Calculated properties

Calculations on LaAu₂AgGa₂ (No. 164) with MACE-MPA-0 (machine-learned potential) yield a compression modulus of 80 GPa.

Calculations on HgGaAlTe₂SSe (No. 1) with DFT (PBEsol) yield a compression modulus of 34 GPa.

With DFT (PBEsol), we obtain for MoRh3Al2 (P4/mmm) a compression modulus of 240 GPa.

Calculations on WPd₃ (No. 194) with DFT (PBEsol) yield a compression modulus of 252 GPa.

With PET-OMat-S (machine-learned potential), we obtain for Ca₃YLu₂Co₆ (No. 65) a compression modulus of 43 GPa.

With PET-OMat-S (machine-learned potential), we obtain for Cd₃ZnSe₂Te₂ (No. 156) a compression modulus of 40 GPa.

With PET-MAD-S 1.6 (machine-learned potential), we obtain for Hg₅S₄Te (No. 160) a compression modulus of 50 GPa.

With DFT (PBEsol), we obtain for Ag2SnSTe2 (P3m1) a compression modulus of 70 GPa.

Calculations on Se₅S₃ (No. 1) with DFT-LDA (remark: doubtful: it relaxed to a cell whose proportions differ from the given one's by over 8%) yield a compression modulus of 20 GPa.

Measurements on CoAl (CsCl type, Pm-3m) find a bulk modulus of 162 GPa. Calculations on CoAl (No. 166) with DFT (r2SCAN) yield a compression modulus of 200 GPa.

With rVV10, we obtain for InSiTe₃ (No. 12) a compression modulus of 26 GPa.

Calculations on Sc₂In₃AlN₆ (No. 65) with PET-OMAD-S (machine-learned potential) yield a compression modulus of 186 GPa.